formula	case	method	remark	energy referenced to the polar Pca21 film [meV per formula unit]
HfO₂ in the tetragonal P42/nmc structure with Ca replacing 3.12% of the cations, charge-balanced by vacancies on 1.56% of the O sites	0% biaxial strain relative to the polar phase's (001) plane, lowest-energy orientation for this phase, one Hf₃₁CaO₆₃ SQS cell	r2SCAN+rVV10	this method missed its lab check	64.5
P21/c ZrO₂ with 6.25% of the cations replaced by Gd, charge-balanced by O vacancies at 1.56% site concentration	-2% biaxial strain relative to the polar phase's (001) plane, lowest-energy orientation for this phase, one Zr₃₀Gd₂O₆₃ SQS cell	LDA	not checked against measurements	-4.6
tetragonal (P42/nmc) HfO2 with Al on 6.25% of the cation sites and compensating vacancies on 1.56% of the O sites	clamped to the polar phase's (001) plane at 0% biaxial strain, in its own lowest orientation, one quasi-random Hf30Al2O63 cell	HSE06 on r2SCAN+rVV10 geometries	the same calculation in r2SCAN+rVV10 missed its lab check; the tetragonal cell is distorted, and is tetragonal only on average	21.0
orthorhombic Pca2₁ HfO₂	epitaxially strained to the (011) plane of the polar phase at -1% biaxial strain, in its own lowest-energy orientation	r2SCAN	not checked against measurements	0.0
Pca2₁ Hf₀.₅Zr₀.₅O₂ with 6.25% Sc on cation sites, compensated by vacancies on 1.56% of O sites	+3% biaxial strain relative to the polar phase's (001) plane, lowest-energy orientation for this phase, one Hf₁₅Zr₁₅Sc₂O₆₃ SQS cell	HSE06 on r2SCAN+rVV10 geometries	not checked against measurements	-23.6
antipolar orthorhombic (Pbca) Hf0.5Zr0.5O2 with Mg on 3.12% of the cation sites and compensating vacancies on 1.56% of the O sites	clamped to the polar phase's (111) plane at +3% biaxial strain, in its own lowest orientation, one quasi-random Zr16Hf15MgO63 cell	r2SCAN+rVV10	not checked against measurements	6.7
orthorhombic Pca2₁ ZrO₂	epitaxially strained to the (111) plane of the polar phase at +3% biaxial strain, in its own lowest-energy orientation	LDA	not checked against measurements	0.0
Hf₀.₅Zr₀.₅O₂ in the tetragonal P42/nmc structure with La replacing 6.25% of the cations, charge-balanced by vacancies on 1.56% of the O sites	-1% biaxial strain relative to the polar phase's (111) plane, lowest-energy orientation for this phase, one Hf₁₅Zr₁₅La₂O₆₃ SQS cell	r2SCAN+rVV10	this method missed its lab check; the tetragonal cell is distorted, and is tetragonal only on average	8.7